First-principles data

crystal; symmetry; case; functional; remark; result
CuGa2AsS2; I-4m2, tetragonal; -; HSE; -; lowest optical phonon at the zone centre (negative if imaginary) 74.30 cm⁻¹
Ba-Mg-In compound Ba2MgIn3; Cm, monoclinic; 2 GPa; GGA-PBEsol; -; lowest optical phonon at the zone centre (negative if imaginary) 61.96 cm⁻¹
Na2WO4; Fd-3m; -; GGA-PBEsol; -; "lowest optical phonon at the zone centre (negative if imaginary) 89.79 cm⁻¹; mean lattice thermal conductivity at 300 K 2.117 W/(m K); mean lattice thermal conductivity at 300 K with a single isotope of each element 2.131 W/(m K)"
Cu2InGaSe2S2; Fmm2, orthorhombic; uniaxially strained by -0.75% along [010]; SevenNet-0 (machine-learned potential); -; lowest optical phonon at the zone centre (negative if imaginary) 56.94 cm⁻¹
sodium alanate; Cmcm, orthorhombic; -; GGA-PBEsol; doubtful: two programs disagree under PBEsol; lowest optical phonon at the zone centre (negative if imaginary) 34.18 cm⁻¹
OsSi4P4; P1; +1.5% uniaxial strain along [010]; r²SCAN; -; "lowest optical phonon at the zone centre (negative if imaginary) 185.8 cm⁻¹; mean electronic relative permittivity 13.17; long-wavelength refractive index (mean over directions) 3.629"
D022 VNi3; I4/mmm, tetragonal; (001) plane strained biaxially by +1.5%; HSEsol; -; lowest optical phonon at the zone centre (negative if imaginary) 199.6 cm⁻¹
SrB2ZrS3O3; P1, triclinic; -; r²SCAN; -; "lowest optical phonon at the zone centre (negative if imaginary) 83.79 cm⁻¹; mean electronic relative permittivity 4.614; long-wavelength refractive index (mean over directions) 2.148"
B2CO; I-42d, tetragonal; 2.5 GPa; r²SCAN; -; "lowest optical phonon at the zone centre (negative if imaginary) 356.5 cm⁻¹; mean electronic relative permittivity 4.827; long-wavelength refractive index (mean over directions) 2.197; birefringence (extraordinary less ordinary index) 0.010"
Ga5N2As3; R3m, rhombohedral; 6 GPa; GGA-PBEsol; -; lowest optical phonon at the zone centre (negative if imaginary) 39.34 cm⁻¹
Mn6SiGe2; P-62m, hexagonal; -; r²SCAN; -; lowest optical phonon at the zone centre (negative if imaginary) 142.0 cm⁻¹
Al3PSb2; P3m1; -; GGA-PBEsol; -; "lowest optical phonon at the zone centre (negative if imaginary) 44.84 cm⁻¹; mean lattice thermal conductivity at 300 K 21.89 W/(m K); lattice thermal conductivity across the c axis at 300 K 23.09 W/(m K); lattice thermal conductivity along the c axis at 300 K 19.50 W/(m K); mean lattice thermal conductivity at 300 K with a single isotope of each element 22.16 W/(m K)"
mercury gallium selenide HgGa2Se2; R-3m, rhombohedral; -; r²SCAN; -; "lowest optical phonon at the zone centre (negative if imaginary) 13.35 cm⁻¹; mean electronic relative permittivity 6.853; long-wavelength refractive index (mean over directions) 2.618"
Zr-Co compound Zr5Co; P4/mmm, tetragonal; shear strain of +4.5% between the [100] and [001] directions; GGA-PBEsol; -; lowest optical phonon at the zone centre (negative if imaginary) 60.64 cm⁻¹
ordered Sn0.875Ge0.125; I-42m, tetragonal; -; PET-OMAD-S (machine-learned potential); -; lowest optical phonon at the zone centre (negative if imaginary) 22.27 cm⁻¹
Na3AsSe4; I-42m; on the lattice of Na3SbSe4; GGA-PBEsol; -; "lowest optical phonon at the zone centre (negative if imaginary) 31.06 cm⁻¹; mean electronic relative permittivity 4.283; long-wavelength refractive index (mean over directions) 2.070"